Simulation summary

[HSEsol] C (carbon) in Fd3̄m: computed direct band gap = 6.983 eV [measured: smallest direct gap 7.3 eV (diamond)]
[PBE] Pd8In3Sn in P-6m2, at 12 GPa: DOS within ~0.4 eV of EF = 0.367 states/eV per atom
[PBEsol] RuNiSi₂ (ruthenium nickel silicide) in P2₁, (001)-plane biaxial strain: -2%: distance from Ni to its farthest first-shell neighbor = 2.832 Å, out-of-plane strain ε⊥ for the (001) orientation = 1.976 %
[HSE06] Sc2InN3 in P-3m1: computed direct band gap = 3.375 eV
[PET-OMat-S (machine-learned potential)] intermetallic V₇Fe₆ in R3̄m: ΔHf = -0.12 eV per atom
[PBEsol] Li2H6SeSO10 in P1, +1.6% biaxial strain in the (010) plane: E_strain = 0.791 meV per atom, average in-plane normal stress (+ tensile, − compressive) = 0.827 GPa
[PBE0] ScInAlN3 in P-3m1, P-3m1 order with 33% unlike pairs: computed band gap Eg = 3.64 eV
[rev-vdW-DF2] intermetallic TaNbMo₃ in Cm: DOS within ~0.2 eV of EF = 0.541 states/eV per atom
[PET-OMat-S (machine-learned potential)] β-LiPb: ΔHf = -0.29 eV per atom [measured: formation enthalpy -61.2 kJ/mol, or -0.317 eV/atom (β-brass type, 298 K)]
[SevenNet-l3i5 (machine-learned potential)] Co3Ni2Si10 in Immm: volume per atom = 12.9 Å³ per atom
[LDA] Cs₂Cd₂Br₃F₃ in R3̄m: ΔHf = -1.96 eV per atom
[MACE-MPA-0 (machine-learned potential)] GaBiO3 in R-3c: lowest Γ-point phonon frequency excluding acoustic modes (imaginary reported as negative) = -140.6 cm^-1